Simulation summary

We ran r²SCAN+U on F9 Fe2 K2 Rb3 in No. 15 and found that its volume is 17.3 Å³/atom.
We ran r²SCAN+rVV10 on Bi1 Cu3 I6 in No. 162 and found that its volume is 32.4 Å³/atom.